DFT results

ZrMoS4 (P-6m2), Ti substituting for Zr, 1 in 4
functional: PBE+D3(BJ)
density of states within about 0.4 eV of the Fermi energy: 0.191 states/eV per atom

ordered W0.5Mo0.5Si2 (0 0 1) (I4_1/amd), 11.7 Å film
functional: r2SCAN
remark: doubtful: it includes the strain energy of another functional's geometry
γ_surf: 2.59 J m⁻²

GeSb2Se2Te2 (R-3m)
functional: PBEsol
softest optical mode frequency at q = 0 (negative if unstable): 32.64 cm-1

ordered Si0.25Ge0.75 (P-4m2)
functional: SevenNet-l3i5 (machine-learned potential)
VRH shear modulus G: 33.36 GPa
Young's modulus (Voigt–Reuss–Hill average): 86.75 GPa
ΔH_mix from the Fd-3m end members Si and Ge: 2.126 meV atom⁻¹
VRH Poisson's ratio: 0.300
longitudinal wave speed cL in a polycrystal: 5.110 km/s
transverse sound velocity vt of the polycrystalline aggregate: 2.730 km/s

MgNa2C2O6 (R-3), substitutional lead on the sodium site (Pb_Na), 1 in 8
functional: r2SCAN
lattice parameter along the a axis: 4.995 Å
unit-cell parameter c: 16.31 Å
⟨dNN⟩ (dopant site, 6-fold coordination): 2.615 Å
per-atom volume change ΔV/V0: 3.824 %

Ni5Pd, (100)-cut slab, about 8 Å thick ({110} on the underlying cubic axes), with Mn for the outermost Ni
functional: r2SCAN
computed energy band gap: 0.00 eV

CoAl (11-20) (P-6m2), 5.4 Å film
functional: PBE
remark: doubtful: it includes the strain energy of another functional's geometry
γ_surf: 2.18 J m⁻²

AlGa2N2Sb (Cm)
functional: MACE-MPA-0 (machine-learned potential)
bulk modulus: 43 GPa

zinc telluride (ZnTe) (I-4m2), under -1% of biaxial strain in the (001) plane
functional: PBE
lattice parameter along the a axis: 4.326 Å
unit-cell parameter c: 6.245 Å

C54 titanium disilicide (Fddd), substitutional manganese on the titanium site (Mn_Ti), 1 in 12
functional: PBE
density of states within about 0.4 eV of the Fermi energy: 0.368 states/eV per atom

ZnCdSeTe (R3m), neutral zinc on the tellurium site (Zn_Te), 28-atom cell, from the pure elements
functional: SevenNet-l3i5+D3(BJ) (machine-learned potential)
ΔEf: 2.43 eV

Sc4YN5 (I4/mmm), neutral nitrogen vacancy (V_N) (next to 5 Sc and 1 Y), 50-atom cell
functional: r2SCAN
mean radial shift ⟨Δr⟩ of the defect's first neighbours (negative if inward): 0.093 Å
maximum host-atom displacement Δr_max: 0.109 Å